## Co (Fm-3m, cubic), bromine hopping between interstitial positions, ferromagnetic, on the way Br takes a site of Co and pushes that atom out, at the highest saddle for diffusion in three dimensions, Br next to 12 Co, host Co displaced off the lattice sites
RPBE results
nearest Br–Co separation: 2.36 Å
off-centre distance of bromine from the closest ideal cobalt site (vacated): 0.28 Å